Formula & System & Functional & Remark & Wiberg index W_Ir–Cl & min. Ir–O(aqua) Wiberg bond order (WBO) & Maximum Ir–OH₂ Wiberg bond index \\
\hline
aqueous-phase [IrCl(H2O)5]2+ & octahedral, singlet & ωB97M-V/SMD//B3LYP-D4 with no outer waters & a structure keeps a stray imaginary mode & 0.58 & 0.30 & 0.39 \\
[IrCl(H2O)5]³⁺ in aqueous solution & octahedral, doublet & ωB97M-V/SMD//B3LYP-D4 with no outer waters & - & 0.91 & 0.37 & 0.47 \\